DFT results

compound, method, remark, result
isolated Co adatom on H-terminated Si(100)-(2×1) (one H per dimer atom), rev-vdW-DF2, "the same calculation in r2SCAN+rVV10 missed its lab check on barriers; it lies within the top layers, so is no ordinary adatom", hopping barrier along the easiest diffusion direction 1.359 eV
a single Ru adatom on Ru(0001) under 1.5% of biaxial compression, RPBE, not checked against measurements; functionals disagree on its spin, hopping barrier along the easiest diffusion direction 0.454 eV
a single W adatom on two layers of pseudomorphic Nb on W(110), DFT-PBEsol, not checked against measurements; the added element's arrangement is assumed, hopping barrier along the easiest diffusion direction 0.387 eV
"W/β-Mo₂N(001) (single adatom, clean surface)", rev-vdW-DF2, "the same calculation in r2SCAN+rVV10 missed its lab check on barriers; the adatom is metastable, as it's lower once it enters or rearranges the surface", hopping barrier along the easiest diffusion direction 1.111 eV
single Mo atom adsorbed on a pseudomorphic Cu bilayer on Ir(111), r2SCAN+rVV10, "not checked against measurements; the adatom is metastable, as it's lower once it enters or rearranges the surface; functionals disagree on its spin; the added element's arrangement is assumed", hopping barrier along the easiest diffusion direction 0.046 eV
Ru_1 on Cu(110), DFT-PBEsol, "the same calculation in r2SCAN+rVV10 missed its lab check on barriers; the adatom is metastable, as it's lower once it enters or rearranges the surface", hopping barrier along the easiest diffusion direction 0.437 eV; activation energy for adatom hopping in the second easiest direction 2.206 eV; surface exchange barrier 0.333 eV
a single Mo adatom on Au(100), r2SCAN+rVV10, "this method missed its lab check on barriers; the adatom is metastable, as it's lower once it enters or rearranges the surface; functionals disagree on its spin", hopping barrier along the easiest diffusion direction 0.752 eV; surface exchange barrier 0.228 eV
"Ru/InAs(110) (single adatom, bare surface)", r2SCAN+rVV10, "this method missed its lab check on barriers; the adatom is metastable, as it's lower once it enters or rearranges the surface; it may sink or react before it hops; functionals disagree on its spin", hopping barrier along the easiest diffusion direction 0.875 eV
"Mo adatom on bare TiN(111), Ti-terminated", r2SCAN+rVV10, this method missed its lab check on barriers; the program warned about an electronic state; the slab's magnetism may be an artefact, hopping barrier along the easiest diffusion direction 0.193 eV
single Mo adatom on monolayer MoS2 under 1.5% of biaxial tension, HSE06//r2SCAN+rVV10, "the same calculation in r2SCAN+rVV10 missed its lab check on barriers; the adatom is metastable, as it's lower once it enters or rearranges the surface; assumes that the spin changes freely along the path", hopping barrier along the easiest diffusion direction 0.274 eV
a single Ni adatom on Ni(110), r2SCAN+rVV10, this method missed its lab check on barriers, hopping barrier along the easiest diffusion direction 0.361 eV; activation energy for adatom hopping in the second easiest direction 1.320 eV; surface exchange barrier 0.461 eV
single Mo adatom on monolayer h-BN, DFT-PBEsol, the same calculation in r2SCAN+rVV10 missed its lab check on barriers; the search for paths was incomplete, hopping barrier along the easiest diffusion direction 0.002 eV
a single Ru adatom on one layer of pseudomorphic Nb on Ta(110), DFT-PBEsol, not checked against measurements; the added element's arrangement is assumed, hopping barrier along the easiest diffusion direction 0.530 eV
Cl_1 on Pt(111), r2SCAN+rVV10, this method missed its lab check on barriers; the program warned about an electronic state, hopping barrier along the easiest diffusion direction 0.306 eV
a single Cu adatom on Mo(110) with Si in a quarter of its top layer, RPBE, not checked against measurements; the added element's arrangement is assumed, hopping barrier along the easiest diffusion direction 0.316 eV; surface exchange barrier 0.790 eV
lone Rh adatom on an Pt-doped Rh(111) surface (1/4 of top-layer sites substituted), RPBE, not checked against measurements; functionals disagree on its spin; the added element's arrangement is assumed, hopping barrier along the easiest diffusion direction 0.182 eV
a single Co adatom on bare MgO(100), HSE06//r2SCAN+rVV10, the same calculation in r2SCAN+rVV10 missed its lab check on barriers, hopping barrier along the easiest diffusion direction 0.622 eV
adsorbed Ag monomer on clean NiSi(010) (Miller indices referred to the Pnma cell with shortest edge b), RPBE, "the same calculation in r2SCAN+rVV10 missed its lab check on barriers; the thin slab distorts; the surface is metastable, as it has a lower form", hopping barrier along the easiest diffusion direction 0.135 eV; activation energy for adatom hopping in the second easiest direction 0.597 eV
"single W adatom on diamond(111), with one H on each top C atom", r2SCAN+rVV10, this method missed its lab check on barriers; a lower site between the capping atoms may have been missed, hopping barrier along the easiest diffusion direction 0.004 eV
single copper adatom on Co(0001) whose surface layer is a quarter Mo, r2SCAN+rVV10, not checked against measurements; the added element's arrangement is assumed, hopping barrier along the easiest diffusion direction 0.352 eV
Ir_1 on Ti(0001), RPBE, the same calculation in r2SCAN+rVV10 missed its lab check on barriers, hopping barrier along the easiest diffusion direction 0.293 eV